Calculated properties

formula, system, theory, remark, energy change on moving the solute from a substitutional site in bulk Ru to the most stable segregation site [eV]
Sn impurity at the (10-12) symmetric tilt boundary with [1-210] tilt axis in hexagonal close-packed Ru, solute coverage of one atom per 0.69 nm², RPBE, the same calculation in r2SCAN missed its lab check, -0.50